Calculated properties

[r2SCAN with HSE06 band edges] gallium monoxide (GaO) (P4_12_12), fluorine dopant on an oxygen site (F(O)) (remark: further charges may be stable): transition level above valence band (+1/-1) = 3.00 eV, transition level below conduction band (+1/-1) = 1.86 eV
[r2SCAN] Ba4Mo3O10(101) surface (I4/mmm), top layer O, then Ba, O, Ba and O: work function = 2.08 eV
[r2SCAN] NbCrAlC (P6_3/mmc), random substitutional alloy: mean nearest neighbour distances (Nb–C) = 2.15 Å, mean nearest neighbour distances (Cr–C) = 2.05 Å
[r2SCAN with HSE06 band edges] wurtzite-kesterite copper zinc silicon sulfide, cobalt dopant on a zinc site (Co(Zn)) (remark: Its formation energy is below zero at every Fermi level, so either the crystal takes up this defect in bulk, or a competing phase that would limit it isn't listed): emission width at 300 K (hole capture at charge -1) = 0.25 eV